Calculated properties

Calculations on Zr3Pd5 (space group P4/mmm) with PET-MAD-S 1.6 (machine-learned potential) yield a lowest Γ-point phonon frequency excluding acoustic modes (imaginary reported as negative) of 59.39 cm^-1.

Calculations on MnFeCo6Ni6 (space group P-6) with r2SCAN yield a computed band gap of 0.0 eV.

Calculations on substitutional Zn on the Pt site (next to 2 Al, 4 Pt, 4 Sc and 1 Si) in Sc2Pt4AlSi (space group No. 38) (on 1 of 24 sublattice sites) with PBEsol yield a near-Fermi-level density of states (DOS, window half-width ≈ 0.4 eV) of 0.316 states/eV per atom.

With HSE06, we obtain for the (11-20) face of YPtP (space group No. 187) (t_film = 12.2 Å) a near-Fermi-level density of states (DOS, window half-width ≈ 0.2 eV) of 0.201 states/eV per atom.

With LDA, we obtain for the (11-20) face of NaYSSe (space group No. 160) (t_film = 4.0 Å) (remark: doubtful: it includes the strain energy of another functional's geometry) a surface formation energy of 0.8 J m⁻².

With r2SCAN+D3(BJ), we obtain for the (11-20) face of Zr4InSiC2 (space group No. 187) (t_film = 8.3 Å) a work function Φ of 2.9 eV.

With PBEsol, we obtain for InAl2As2Sb (space group No. 156) a computed highest occupied to lowest unoccupied eigenvalue gap of 0.000 eV.

Calculations on P substituting for As in InAl3AsSb3 (space group P1) (1 in 4) with HSE06 yield a computed largest spacing between adjacent energy levels near the Fermi level of 0.963 eV and a computed highest occupied to lowest unoccupied eigenvalue gap of 0.963 eV.

Calculations on substitutional Sr on the Y site in YRhAu2 (space group No. 123) (on 1 of 8 sublattice sites) with r2SCAN+SOC (remark: doubtful) yield a near-Fermi-level density of states (DOS, window half-width ≈ 0.4 eV) of 0.148 states/eV per atom.

Calculations on the (100) face of SnSi4C (space group No. 44) (t_film = 3.6 Å) with r2SCAN yield an ionization energy of 5.1 eV.

Calculations on the (100) surface of MgIrZn2 (space group I-4m2) (3.8 Å film) with PET-MAD-S 1.6 (machine-learned potential) yield a surface formation energy of 1.0 J m⁻².

With LDA, we obtain for NiSe4S2F2 (space group No. 8) a volume per atom of 18 A^3/atom.

With PET-OMat-S (machine-learned potential), we obtain for Hf5TiTe6 (space group No. 189) a shear sound speed (polycrystalline) of 2.512 km/s and an elastic Debye temperature θ_D of 290.5 K.

Calculations on a neutral missing W atom (next to 3 Ta and 5 W) in TaW4Mo (space group No. 164) (36-atom cell, chemical potentials of the pure elements) with SevenNet-l3i5 (machine-learned potential) yield a defect formation enthalpy ΔH_f of 3.3 eV.

With r2SCAN, we obtain for the (100) face of BaMgPtGe2 (space group No. 119) (t_film = 4.4 Å) a work function Φ of 2.6 eV.

With PET-OMat-S (machine-learned potential), we obtain for the (010) face of MnTiVS4 (space group No. 8) (t_film = 4.9 Å) a surface formation energy of 0.6 J m⁻².

Calculations on the (11-20) surface of CdInSbS (space group R3m) (8.8 Å film) with HSE06 (remark: doubtful: it includes the strain energy of another functional's geometry) yield a surface formation energy of 0.3 J m⁻².

With PBEsol, we obtain for the (101) face of Ta2Ge (space group No. 140) (t_film = 6.0 Å) a work function Φ of 4.0 eV.

With r2SCAN, we obtain for Mg3SnSTe2Se (space group Cm) a volume per atom of 25 A^3/atom.

Calculations on a (100) film of Fe4Pt2Pd2Ni (about 11 Å thick (on the ordered crystal's own axes)) with PBEsol yield a unit-cell parameter a of 3.631 Å, a unit cell dimension b of 6.011 Å, a mean nearest-neighbour (NN) spacing of 2.514 Å and a z_max − z_min of the atomic positions of 9.512 Å.

With HSE06, we obtain for ordered InTe0.25S0.75 (space group No. 6) a computed largest spacing between adjacent energy levels near the Fermi level of 2.000 eV and a computed highest occupied to lowest unoccupied eigenvalue gap of 2.000 eV.

Calculations on the (100) face of Fe2TlS2 (space group No. 139) (t_film = 7.3 Å) with HSE06 yield a computed band gap of 0.0 eV.

Calculations on a neutral La interstitial in La2RhBi4 (space group No. 115) (28 atoms per supercell) with r2SCAN yield a near-Fermi-level density of states (DOS, window half-width ≈ 0.4 eV) of 0.540 states/eV per atom.

Calculations on substitutional Zn on the Al site in V6AlSn (space group No. 200) (on 1 of 4 sublattice sites) with r2SCAN yield a near-Fermi-level density of states (DOS, window half-width ≈ 0.4 eV) of 1.111 states/eV per atom, a spin polarization ratio near the Fermi energy of -25.70 %, a total spin moment m_s of the cell of 11.63 μB and a maximum local spin moment of 0.474 μB.

Calculations on Fe14CoGe (space group No. 65) with PBEsol yield a near-Fermi-level density of states (DOS, window half-width ≈ 0.4 eV) of 0.928 states/eV per atom, a spin polarization ratio near the Fermi energy of 5.42 % and a maximum local spin moment of 2.298 μB.

Calculations on Mg6Bi2N (space group No. 225) with PBEsol yield a near-Fermi-level density of states (DOS, window half-width ≈ 0.4 eV) of 0.342 states/eV per atom.

With r2SCAN, we obtain for Na2TaNbO6 (space group R3) a volume per atom of 12 A^3/atom.

With PET-OMat-S (machine-learned potential), we obtain for the (10-10) surface of Y3Ni2AuIn3 (space group P-62m) (6.5 Å film) a surface formation energy of 1.2 J m⁻².

With LDA+U, we obtain for substitutional vanadium on the Ga site in delafossite CuGaO2 (dopant: V, 25%) a total spin moment m_s of the cell of 2 μB and a maximum local spin moment of 1.833 μB.

With BEEF-vdW, we obtain for a neutral Zr-on-Ga antisite (11-fold site) in ZrMnGa5 (space group P4/mmm) (28-atom cell, from the pure elements) (remark: doubtful: it includes the strain energy of another functional's geometry) a defect formation enthalpy ΔH_f of 0.3 eV.

With HSE06, we obtain for the (010) surface of Cd2ZnS2Te (space group Imm2) (4.2 Å film) a computed lowest direct bandgap of 2.164 eV.

Calculations on a neutral Ti vacancy in Ti4P3 (space group I-43d) (28-atom cell) with PBEsol yield a near-Fermi-level density of states (DOS, window half-width ≈ 0.4 eV) of 0.615 states/eV per atom.